Formula & Symmetry & Functional & Result \\
\hline
Cs4Cu4Tl4BiSb3 & R3m, rhombohedral & PET-OMat-S (machine-learned potential) & lowest optical phonon at the zone centre (negative if imaginary) 28.18 cm⁻¹ \\
MoO3-II & P21/m, monoclinic & EV93 & median energy of the optical transitions 5.411 eV \\